Simulation summary

Compound & Space group & Theory & Remark & n-type DOS effective mass m$_{d}$* at the HSE06 level [m0] \\
\hline
hexagonal FeBrCl & P6$_{3}$mc & HSE06 with spin-orbit coupling where it matters, at 300 K & without spin-orbit coupling & 9.67 \\